* HfNbZrS6 (R3): r2SCAN+rVV10 incompressibility 41 GPa
* CuCoSb3 (P63mc): MACE-MPA-0 (machine-learned potential) incompressibility 86 GPa
* GaMn2Ti (Fm-3m), constrained to the TiRu2Ga lattice: SevenNet-0 (machine-learned potential) incompressibility 80 GPa
* Cu2RhFe5 (I4/mmm): MACE-MPA-0 (machine-learned potential) incompressibility 164 GPa
* PdNiPt2Zr4 (P1), P1 ordering, 67% unlike pairs: PET-OMat-S (machine-learned potential) incompressibility 147 GPa
* TiZnCu2S4 (I-4): HSE06 incompressibility 75 GPa
* Zn3Pt12Cr (P4/mmm): PBEsol incompressibility 251 GPa
* Hg3SnSTe3 (P3m1): SevenNet-l3i5 (machine-learned potential) incompressibility 28 GPa
* Pd2RuMg3Si3 (P-62m): PET-OMAD-S (machine-learned potential) incompressibility 128 GPa
* Ca3Ir2O6 (R-3c): MACE-MPA-0 (machine-learned potential) incompressibility 84 GPa
* MnFe8Ni3 (Pmmm): r2SCAN incompressibility 178 GPa
* SrAsP2 (P-1), constrained to the BaAsP2 lattice: r2SCAN incompressibility 29 GPa
* CuLi5Y4La2 (I4/mmm): SevenNet-l3i5 (machine-learned potential) incompressibility 33 GPa
* CoReTi4 (Cmmm): r2SCAN incompressibility 165 GPa
* CuRu2Ti3 (I4/mmm), I4/mmm ordering, 67% unlike pairs: PET-OMAD-S (machine-learned potential) incompressibility 178 GPa
* CuCd2InSe4 (I-42m): PBEsol incompressibility 57 GPa